First-principles data

MoTa2W3 (P-3m1); PBEsol; energy of formation -0.1 eV per atom
Ga4AlAs3N2 (C2), at 12 GPa; HSE06; volume 16 Å³ per atom